Simulation summary

At the HSE06 level, a Ge–vacancy defect pair (Ge_{Al}–V_{N}) in AlN (charge -3, spin 1/2, about Cs symmetry, nucleus: Ge with 3 Al at 2.34 to 2.37 Å, part of the defect and with the most spin) shows a quadrupole coupling eQVzz/h of ⁷³Ge of -106 MHz, a field-gradient asymmetry η of 0.12, a net spin on the atom (in its Voronoi cell) of 0.386 electrons, a net s spin on the atom (in its PAW sphere) of 0.110 electrons, a net p spin on the atom (in its PAW sphere) of 0.166 electrons and a net d spin on the atom (in its PAW sphere) of 0.003 electrons.
According to r2SCAN, a Ga dangling bond with three N back-bonds and added SH near the SiO2 interface on the polar faces of Al0.25Ga0.75N (Al0.25Ga0.75N side of interface 1 with SiO2 (Al0.25Ga0.75N(0001), metal polarity), distance 0.6 Å) (remark: one site in one model; the site was built around H, so may be tight; a lower structure may be missing; the passivant also bonds to other atoms; a nearby site is lower; a lower state of another sort isn't counted; its depth differs with its charge; not checked against measurements) has a binding energy (positive if bound) relative to a free SH radical (charge 0 before and after) of 2.63 eV, a binding energy (positive if bound) relative to a free SH radical (Fermi level at mid-gap of Al0.25Ga0.75N) of 1.71 eV and a binding energy (positive if bound) relative to a free SH radical (Fermi level at the CBM of Al0.25Ga0.75N) of 2.63 eV.
At the G0W0@ωB97X-D3(BJ)//ωB97X-D3(BJ) level, gaseous Cu(MeCp)2 (name: bis(methylcyclopentadienyl)copper) (remark: not checked against measurements) shows a binding energy of occupied level 7 (counted from the highest, with levels of like energy grouped) of 9.4 eV, a binding energy of occupied level 8 (counted from the highest, with levels of like energy grouped) of 10.0 eV, a binding energy of occupied level 9 (counted from the highest, with levels of like energy grouped) of 10.0 eV, a binding energy of occupied level 10 (counted from the highest, with levels of like energy grouped) of 10.3 eV, a binding energy of occupied level 11 (counted from the highest, with levels of like energy grouped) of 10.3 eV and a binding energy of occupied level 12 (counted from the highest, with levels of like energy grouped) of 10.5 eV.
According to rev-vdW-DF2, COOH adsorbed on Hf/N-terminated HfN(100) has a net Bader charge on the adsorbate of -0.78 e, a work function change on adsorption (one adsorbate per 1.03 nm²) of 0.08 eV and a highest harmonic wavenumber of the adsorbate of 3432 cm-1.
According to DD-PBE0 on r2SCAN geometries, Ni_i in amorphous InGaZnO4 (EF = E_CBM − Eg/2) (remark: not checked against measurements; a learned potential made the glass) has a most stable charge state of 2 e.
According to r2SCAN+rVV10 on r2SCAN geometries, the recoil ejection of Mg from the surface of MgO(100) with 2 Cl substituted for each O at 2.8 per nm², from the bare surface (out-of-plane outward kick to Mg, surface bonds 1 Mg-O and 3 Mg-Cl, 0.40 Å below the highest atom, 1.41 nm² cell, T 0 K) (remark: not checked against measurements) has a frozen-atom removal energy (to take neutral Mg far away with every atom frozen) of 9.94 eV.
At the optB88-vdW//rev-vdW-DF2 level, AlH(CH3)2* → Al(CH3)2* + H* on Cl-precovered Al/Co-terminated CoAl(110) (6.6 Cl/nm²) (supercell area of 0.91 nm²) (remark: the same calculation in rev-vdW-DF2 missed its lab check on clean surfaces' barriers; it binds differently on the clean surface) shows an energy of the transition state less that on the clean surface, both relative to the gas of 0.69 eV.
At the binary-encounter-Bethe (BEB) theory on G0W0 levels//ωB97X-D3(BJ) level, gaseous InH2(OiPr) (name: dihydrido(isopropoxo)indium) (remark: not checked against measurements) shows a total electron-impact ionization cross section at 10 eV of 0.0438 Å², a total electron-impact ionization cross section at 12 eV of 0.559 Å², a total electron-impact ionization cross section at 15 eV of 2.21 Å², a total electron-impact ionization cross section at 20 eV of 5.72 Å², a total electron-impact ionization cross section at 30 eV of 10.7 Å² and a total electron-impact ionization cross section at 50 eV of 14.9 Å².
According to HSE06, a substitutional Au impurity at the Ga site (Au_{Ga}) in cubic Al3GaP4 (P-43m) (ordered alloy) (remark: spin-orbit coupling matters here, and is left out; less sure for a partly filled d or f shell) has a transition level above valence band (+1/0) of 0.20 eV, a transition level below conduction band (+1/0) of 2.11 eV, a transition level above valence band (0/-1) of 0.90 eV, a transition level below conduction band (0/-1) of 1.41 eV, a transition level above valence band (-1/-2) of 1.34 eV and a transition level below conduction band (-1/-2) of 0.96 eV.
At the RPBE ΔSCF on r2SCAN+rVV10 geometries level, a C atom (bonded to O and 3 C) of intact adsorbed tBuOH on adsorbate-free Ir(111) (at a coverage of 0.98/nm²) (remark: not checked against measurements) shows a core-level C 1s binding-energy shift (relative to C bonded to O and 3 C in gaseous tBuOH, after adding the adsorbate-free surface's work function) of -0.35 eV.
At the HSE06 level, a N–Y defect pair (N_{O}–Y_{Zr}) in HfO4Zr (Pc) (polar orthorhombic phase, Hf and Zr in alternate (001) planes, charge +1, spin 1/2, on the O site with 2 Hf and 1 Zr at a mean 2.11 Å, about C1 symmetry, nucleus: O with 2 Zr at 2.04 to 2.12 Å and 1 Hf at 2.20 Å, 2.61 Å from the atom with the most spin) shows a principal ¹⁷O hyperfine value (smallest in size) of -1.49 MHz, a principal ¹⁷O hyperfine value (middle in size) of -1.72 MHz, a principal ¹⁷O hyperfine value (largest in size) of -15.9 MHz and a core-polarization part of the isotropic ¹⁷O hyperfine coupling of 3.68 MHz.
According to LAK on r2SCAN geometries, a Zn atom (bonded to 4 O; 3.96 Å from the defect) at an O vacancy (charge 0; the missing O was bonded to 2 In and 1 Zn; nearest metals Zn at 1.6 Å, In at 1.7 Å, In at 1.8 Å, In at 3.3 Å and Zn at 3.6 Å) in amorphous In-Zn-O with In:Zn = 1:2 (remark: such values missed their lab check; a learned potential made the glass) has a quadrupole coupling C_Q of ⁶⁷Zn of 33.9 MHz.